Calculated properties

## F_O defect in a-In-Ga-O (In/Ga = 1/5), in place of an O atom that was bonded to Ga at 1.83 and 1.85 Å and In at 2.13 Å, Fermi level at the bottom of the conduction band, with 1/2 F₂ and 1/2 O₂ as references
DD-PBE0 results
remark: a learned potential made the glass; not checked against measurements; one site in one model; the ion has left its site, so it's more like an interstitial near a neutral vacancy
formation energy (charge -1): 0.43 eV

## H-terminated Si(111) (one H per top-layer Si atom), adsorbed product of the step Si-H* + MoO2Cl2 → Si-MoO2Cl* + HCl, 0.87 nm⁻² coverage
r²SCAN on r²SCAN+rVV10 geometries results
remark: the product may have lower forms
shift of the vacuum level by the adsorbate (relative to the adsorbate-free surface): 0.40 eV